First-principles data

## FePtNi3 in Cmcm
PET-OMat-S (machine-learned potential) results
volume: 12 Å³ per atom

## AlS2 in P-1, no. 2
HSE06+D3 results
volume: 23 Å³ per atom

## HfTa2TiO8 in P2/m, no. 10, at 7.5 GPa
PET-OMat-S (machine-learned potential) results
volume: 12 Å³ per atom

## CuAlW2O8 in P-3m1, no. 164
AM05 results
volume: 13 Å³ per atom